Computed values

[GGA-PBEsol] Mn5Co (space group Cmmm), (100)-oriented surface, 7.0 Å slab (remark: doubtful): vacuum work function = 4.47 eV